RPBE on r²SCAN geometries gives vacancy-assisted sodium migration in NiSi2 (nickel disilicide) [Fm-3m, no. 225] (on Si's site, paired with a vacancy of Si) (remark: the same calculation in r2SCAN missed its lab check) an activation energy for diffusion with a frozen-in vacancy concentration of 1.22 eV. optB86b-vdW on r²SCAN geometries predicts that Mo migration by the vacancy mechanism in NbAl3 [I4/mmm] (starting from Mo on Al's site and a vacancy of Al, whose lowest pair has Mo moved to Nb's site) (remark: the same calculation in r2SCAN missed its lab check; an upper bound) has an activation energy for diffusion with a frozen-in vacancy concentration of 0.61 eV.